[r2SCAN+U and HSE06] WY3O7 (C2221): stiffness matrix element C11 = 200 GPa, stiffness matrix element C12 = 81.7 GPa, stiffness matrix element C13 = 117 GPa, stiffness matrix element C22 = 312 GPa, stiffness matrix element C23 = 123 GPa, stiffness matrix element C33 = 320 GPa
[r2SCAN+rVV10 and r2SCAN] YAsS3 (Ama2): stiffness matrix element C44 = 28.0 GPa, stiffness matrix element C55 = 8.6 GPa, stiffness matrix element C66 = 12.7 GPa